Simulation summary

Calculations on F on O's site in ZrSiO4 [I41/amd] (charge 0, spin 1/2, about Cs symmetry, nucleus: O with 1 Si at 1.63 Å and 2 Zr at 2.20 to 2.26 Å, 2.26 Å from the atom with the most spin) with HSE06 hybrid DFT (remark: this charge is never the stable one) yield an isotropic ¹⁷O hyperfine coupling a of 6.10 MHz, an axial ¹⁷O hyperfine coupling b (A∥ = a + 2b) of -0.65 MHz, a net spin on the atom (in its Voronoi cell) of 0.028 electrons, a net s spin on the atom (in its PAW sphere) of -0.001 electrons and a net p spin on the atom (in its PAW sphere) of -0.006 electrons. With r2SCAN on HSE06 geometries, we obtain for the Sc_Mg–Sc_Mg center in periclase (MgO) (charge +1, spin 1/2, about D2h symmetry, nucleus: O with 6 Mg at 2.06 to 2.11 Å, 4.73 Å from the atom with the most spin, mean of 4 alike) (remark: in a test radical the isotropic part was over 25% off the all-electron value) an isotropic ¹⁷O hyperfine coupling a of -0.66 MHz and an axial ¹⁷O hyperfine coupling b (A∥ = a + 2b) of -0.10 MHz.